Calculated properties

a-HfO2 with a Ta3Lu metal gate; r2SCAN (remark: a learned potential made the glass; this method failed a lab check: effective work function on HfO₂); effective gate work function φm,eff 3.43 eV
Hf3Si on amorphous HfO2; r2SCAN (remark: a learned potential made the glass; this method failed a lab check: effective work function on HfO₂); effective gate work function φm,eff 3.50 eV
Hf3Zn on amorphous SiO2; r2SCAN (remark: a learned potential made the glass); effective gate work function φm,eff 3.78 eV; Φm of the separated electrode 3.69 eV; unrelaxed work of separation 2.02 J/m^2
a-HfO2 with a Hf3Nb metal gate; r2SCAN (remark: a learned potential made the glass; this method failed a lab check: effective work function on HfO₂); effective gate work function φm,eff 3.57 eV